With r2SCAN, we obtain for In₂SbBi (space group I4̄2d) a theoretical band gap of 0.00 eV.
With PBEsol, we obtain for Rh₂Co₃ (space group I4/mmm) a theoretical band gap of 0.00 eV.
With HSEsol, we obtain for GeCu₃ (space group P6₃/mmc) a theoretical band gap of 0.00 eV.
With HSE06, we obtain for La₂Zn₂AsSbO₂ (space group P4mm) ((001) in-plane biaxial strain of +1.6%) a theoretical band gap of 0.79 eV.